First-principles data

YAg (B2) at Ag richness 0.2 by PBE surface energies in the Wulff construction → proportion of {100} facets 12.7 %
AuIn2 (C1) at In richness 0.3 by our DFT code (PBE, five facets) → proportion of {100} facets 0.000 %, spread in electron work function (EWF) 125 meV, avg. surface stress 0.867 N/m
ZrN (B1) at N richness 0.5 by our DFT code (PBE, five facets) → proportion of {100} facets 98.2 %, averaged work function 2.40 eV, spread in electron work function (EWF) 543 meV, avg. surface stress 3.48 N/m
TaC (B1) at C richness 1 by VASP (PBEsol) → proportion of {100} facets 100 %, averaged work function 3.67 eV, spread in electron work function (EWF) 0 meV, avg. surface stress 5.24 N/m